Compound  Functional  Remark  Schottky barrier height for electrons [eV]  Schottky barrier height for holes [eV]
Ca2SnO4 (010) [Pbam] covered by Al (111) [Fm-3m]  r2SCAN+rVV10 with HSE06 band edges  this method failed a lab check: a barrier's change between two metals on one substrate  1.25  3.23
Sb/AlGaAs2 (001) interface  r2SCAN with HSE06 band edges  this method failed a lab check: a barrier's change between two contacts on one III–V crystal; this method failed a lab check: a barrier's change between two nitrides or other such compounds on Si or Ge  0.992  0.748
P4/mmm FePt(001) on I41/a CaWO4(001)  r2SCAN+rVV10 with HSE06 band edges  this method failed a lab check: a barrier's change between two metals on one substrate  1.16  4.42
La2TiO5 (100) [Pnma] covered by Au (110) [Fm-3m]  r2SCAN+rVV10 with HSE06 band edges  this method failed a lab check: a barrier's change between two metals on one substrate  2.45  2.65